trigonal VCrC [P3m1], on the lattice of HfCrC
functional: rMS-RPBEl
density of states within about 0.2 eV of the Fermi energy: 0.666 states/eV per atom
average Fermi velocity: 2.681 10⁵ m/s

AsCrF6 [R-3]
functional: GGA-PBEsol
lowest zone-centre optic mode frequency (negative when imaginary): 107.0 1/cm